ωB97X-D3(BJ) gives gaseous B2Cl4⁻ (doublet, anion of: diboron tetrachloride) a B-Cl bond distance of 1.811 Å and a r(B-B) of 1.604 Å.